Simulation summary

formula & symmetry & case & theory & remark & result \\
\hline
CN$_{3}$NbZr$_{3}$ & Amm2, No. 38 & - & PET-MAD-S 1.6 (machine-learned potential) & - & lowest optical phonon frequency at Γ (imaginary shown as negative) 122.7 cm⁻¹ \\
CuTe$_{4}$V$_{2}$ & C2/m, No. 12 & - & r²SCAN & - & lowest optical phonon frequency at Γ (imaginary shown as negative) 42.73 cm⁻¹ \\
Au$_{2}$CdMg$_{5}$Pt$_{4}$ & I4/mmm, No. 139 & - & PET-OMat-S (machine-learned potential) & - & arithmetic mean of the Voigt and Reuss shear moduli 45.44 GPa; Hill-averaged Young's modulus 119.8 GPa; maximum phonon frequency at Γ (simulation cell) 304.9 cm⁻¹; energy of mixing ΔE$_{mix}$ (reference states: Mg$_{3}$Pt$_{2}$Au and Cd$_{3}$Pt$_{2}$Au, both in space group P4/mmm) 1.917 meV/atom; ν (Hill average) 0.318; longitudinal acoustic velocity (polycrystalline average) 3.837 km s⁻¹ \\
Al2BP3 & Imm2 & +2.25% biaxial strain in the (001) plane, other dimensions held & MACE-MPA-0 (machine-learned potential) & - & energy difference ΔE with respect to the unstrained lattice 10.31 meV/atom; direction-averaged in-plane stress σ$_{ip}$ (positive for tension) 4.052 GPa \\
In4SiGeS2Te4 & Amm2 & at 0.5 GPa & OFR2 & - & mean density of states in a window of roughly ±0.4 eV centred on E$_{F}$ 0.390 states/eV per atom \\
BrI$_{3}$Rb$_{2}$Sn & Immm, No. 71 & - & r²SCAN & doubtful: two programs disagree under PBEsol & ⟨ε$_{∞}$⟩ 4.964; long-wavelength refractive index n$_{∞}$ averaged over polarisation directions 2.228 \\
Sn3GeS2Se6 & P3m1 & -1.6% biaxial strain in the (0001) plane & r2SCAN+D3(BJ) & - & a-axis lattice constant 3.669 Å; c-axis lattice parameter 24.84 Å; ρ 5.544 g/cc; mean nearest-neighbour (NN) spacing 2.615 Å; shortest Ge–neighbor distance in the first coordination shell 2.577 Å; maximum distance from Ge to its first-shell neighbors 2.579 Å \\
MgCdHgSe3 & P-4m2 & - & HSE06 & - & calculated E$_{gap}$ 1.4 eV \\
LaScZn$_{2}$ & P4/mmm, No. 123 & - & BEEF-vdW & - & volume 23 Å³ per atom \\
Al$_{3}$Cu$_{2}$Pd & P4/mmm, No. 123 & - & r²SCAN & - & mean density of states in a window of roughly ±0.2 eV centred on E$_{F}$ 0.208 states/eV per atom; direction-averaged Drude plasma frequency 6.330 eV; ω$_{p}$ (basal plane) 6.719 eV; ħω_p,c 5.470 eV; direction-averaged ρλ 12.21 10⁻¹⁶ Ω m²; product of resistivity and electron mean free path in the ab plane 10.90 10⁻¹⁶ Ω m² \\
YCuOSe & P4/nmm & - & PBEsol & - & E$_{form}$ -2.0 eV atom⁻¹ \\
Ge4S7O & P1 & - & HSE06 & - & E$_{form}$ -0.5 eV atom⁻¹ \\